Calculated properties

KMgZnBO3Br2 in R3 / hybrid DFT (HSE06) / excess enthalpy over a mechanical mixture of R32 KZn2BO3Br2 and R32 KMg2BO3Br2 -2.123 meV per atom